GGA-PBEsol gives ordered Ta$_{0.1}$Nb$_{0.9}$ (space group P4/mmm) (remark: doubtful: the k-mesh, or the interpolation on it, may be too coarse) a density of states within about 0.2 eV of the Fermi level of 1.529 states/eV per atom.
N12 gives In$_{6}$ScCa (space group P4/mmm) a density of states within about 0.2 eV of the Fermi level of 0.538 states/eV per atom.
HSE gives Co$_{3}$WMn (space group Cc) (on the lattice of TaWCo3) a density of states within about 0.2 eV of the Fermi level of 0.255 states/eV per atom, a spin polarisation near the Fermi level of 42.08 % and a largest spin moment on one atom of 3.973 μB.
TPSS predicts that NiCoZr$_{2}$ (space group Amm2) (-3% uniaxial strain along [001]) has a density of states within about 0.2 eV of the Fermi level of 0.834 states/eV per atom and a mean Fermi velocity of 3.062 10⁵ m/s.
TM predicts that ReMo$_{4}$ (space group I4/m) has a density of states within about 0.2 eV of the Fermi level of 0.813 states/eV per atom.
HSE gives Ni$_{3}$Ru$_{3}$Co (space group Imm2) a density of states within about 0.2 eV of the Fermi level of 0.449 states/eV per atom, a spin polarisation near the Fermi level of -14.92 % and a largest spin moment on one atom of 2.240 μB.
LAK gives Au$_{5}$Ta (space group P4/mmm) a density of states within about 0.2 eV of the Fermi level of 0.407 states/eV per atom.
HSE03 gives Hg$_{6}$Mg$_{2}$Sr (space group Immm) (on the lattice of SrMg2Zn6) a density of states within about 0.2 eV of the Fermi level of 0.333 states/eV per atom.
HSE gives GaZnMg$_{4}$ (space group P4/mmm) a density of states within about 0.2 eV of the Fermi level of 0.361 states/eV per atom.
SCAN predicts that anti-CdI2-type ditantalum carbide has a density of states within about 0.2 eV of the Fermi level of 0.221 states/eV per atom and a mean Fermi velocity of 4.989 10⁵ m/s.
GGA-PBEsol gives Cu$_{3}$Ag (space group C2/m) (+1.2% biaxial strain in the (001) plane) a density of states within about 0.2 eV of the Fermi level of 0.305 states/eV per atom, a mean Fermi velocity of 9.949 10⁵ m/s, an energy relative to the unstrained cell of 1.251 meV/atom and a mean in-plane stress, positive in tension of 1.333 GPa.
r²SCAN+D3(BJ) gives ReNbS$_{4}$ (space group R3m) a density of states within about 0.2 eV of the Fermi level of 0.617 states/eV per atom.
r²SCAN gives In$_{3}$AgHf$_{4}$ (space group I4/mmm) (+3% biaxial strain in the (100) plane) a density of states within about 0.2 eV of the Fermi level of 0.720 states/eV per atom, an energy relative to the unstrained cell of 16.07 meV/atom and a mean in-plane stress, positive in tension of 3.827 GPa.
HISS predicts that SnNiMn (space group P6$_{3}$/mmc) has a density of states within about 0.2 eV of the Fermi level of 0.223 states/eV per atom, a spin polarisation near the Fermi level of -8.54 % and a largest spin moment on one atom of 4.245 μB.
rev-vdW-DF2 predicts that WHfSe$_{2}$Te$_{2}$ (space group P3m1) (at 1.5 GPa) has a density of states within about 0.2 eV of the Fermi level of 0.306 states/eV per atom.
LAK gives hexagonal close-packed titanium (+1% biaxial strain in the (11-20) plane, other dimensions held) a density of states within about 0.2 eV of the Fermi level of 0.840 states/eV per atom and a mean Fermi velocity of 3.191 10⁵ m/s.
DFT-LDA predicts that Pd$_{5}$Co$_{3}$ (space group P4/mmm) (+3% biaxial strain in the (001) plane, other dimensions held) has a density of states within about 0.2 eV of the Fermi level of 1.161 states/eV per atom, a spin polarisation near the Fermi level of -73.35 %, a largest spin moment on one atom of 1.995 μB, a magnetocrystalline anisotropy (positive for an easy axis) of -0.089 meV/atom, a magnetocrystalline anisotropy per volume (positive for an easy axis) of -1.047 MJ/m³ and an orbital moment of the most magnetic element of 0.105 μB.
DFT-LDA predicts that Al$_{2}$Ga$_{3}$PSb$_{4}$ (space group R3m) has a density of states within about 0.2 eV of the Fermi level of 0.040 states/eV per atom.
GGA-PBEsol gives Ni$_{2}$IrV$_{2}$Si$_{4}$ (space group P3m1) a density of states within about 0.2 eV of the Fermi level of 0.541 states/eV per atom, a spin polarisation near the Fermi level of 36.09 % and a largest spin moment on one atom of 0.621 μB.
r²SCAN gives CuNi$_{2}$Zr (space group I4/mmm) a density of states within about 0.2 eV of the Fermi level of 0.404 states/eV per atom and a mean Fermi velocity of 4.576 10⁵ m/s.
rev-vdW-DF2 predicts that Sc$_{2}$AsTe (space group P6$_{3}$/mmc) has a density of states within about 0.2 eV of the Fermi level of 0.534 states/eV per atom.
optB88-vdW gives V$_{2}$W$_{5}$ (space group I4/mmm) (on the lattice of Nb5V2) a density of states within about 0.2 eV of the Fermi level of 0.583 states/eV per atom.
HSEsol+SOC gives TaNbPd6 (space group P-6m2) (+1% biaxial strain in the (11-20) plane) a density of states within about 0.2 eV of the Fermi level of 0.384 states/eV per atom.
GGA-PBEsol predicts that Al$_{5}$Ni$_{2}$Co$_{2}$W (space group R3m) has a density of states within about 0.2 eV of the Fermi level of 0.664 states/eV per atom.
HLE17 predicts that Co$_{2}$Ir$_{3}$Mo (space group P$\bar{6}$m2) (on the lattice of MoCu3Co2) has a density of states within about 0.2 eV of the Fermi level of 0.728 states/eV per atom, a spin polarisation near the Fermi level of -30.94 % and a largest spin moment on one atom of 1.818 μB.
GGA-PBEsol predicts that CuPdLa$_{2}$Ge$_{2}$ (space group P$\bar{6}$m2) (on the lattice of La2NiCuGe2) (remark: doubtful: the average over energy may be far from the value at the Fermi level itself, and can even change the other way) has a density of states within about 0.2 eV of the Fermi level of 0.448 states/eV per atom.
r²SCAN predicts that CuCo (space group Pm$\bar{3}$m) has a density of states within about 0.2 eV of the Fermi level of 0.866 states/eV per atom, a mean Fermi velocity of 3.461 10⁵ m/s, a spin polarisation near the Fermi level of -65.03 %, an elastic constant C11 of 35.25 GPa, an elastic constant C12 of 207.0 GPa and an elastic constant C44 of -23.02 GPa.
SG4 gives Au4AgGa (space group Cmmm) a density of states within about 0.2 eV of the Fermi level of 0.272 states/eV per atom.
rSCAN gives CuNi (space group Pm$\bar{3}$m) a density of states within about 0.2 eV of the Fermi level of 1.397 states/eV per atom, a mean Fermi velocity of 2.011 10⁵ m/s, a spin polarisation near the Fermi level of -71.40 % and a largest spin moment on one atom of 0.260 μB.
r²SCAN gives WTa5Al2 (space group P-4m2) a density of states within about 0.2 eV of the Fermi level of 1.253 states/eV per atom.
r²SCAN gives CoMo$_{4}$Ti$_{5}$ (space group P4/mmm) a density of states within about 0.2 eV of the Fermi level of 1.274 states/eV per atom, a largest spin moment on one atom of 1.277 μB and a spin polarisation near the Fermi level of 0.32 %.
SCAN predicts that Au$_{2}$Nb$_{3}$ (space group I4/mmm) (-0.5% biaxial strain in the (001) plane) has a density of states within about 0.2 eV of the Fermi level of 0.659 states/eV per atom.